Computed values

monoclinic HfO<sub>2</sub>, mercury replacing hafnium (Hg<sub>Hf</sub>), net spin 0 μB at charge 0 and 1 μB at charge -1 / HISS (remark: this method missed its lab check) / acceptor ionization energy (−/0): 1.99 eV / (−/0) level's depth below the conduction band minimum: 4.58 eV
4H-SiC, molybdenum replacing silicon (Mo<sub>Si</sub>), on the quasi-cubic site of Si, net spin 1 μB at charge +1 and 2 μB at charge 0 / r²SCAN (remark: this method missed its lab check) / (0/+) level relative to the valence band maximum: 0.88 eV / donor ionization energy (0/+): 1.73 eV
β-Si<sub>3</sub>N<sub>4</sub>, carbon at an interstitial site (C<sub>i</sub>), net spin 1 μB at charge -3 and 0 μB at charge -4, in a metastable form at charge -3 / HSE (remark: one charge is never the lowest (negative U); the same atoms are lower as another defect; an unsure charge correction) / (4−/3−) level relative to the valence band maximum: 4.00 eV / (4−/3−) level's depth below the conduction band minimum: 1.77 eV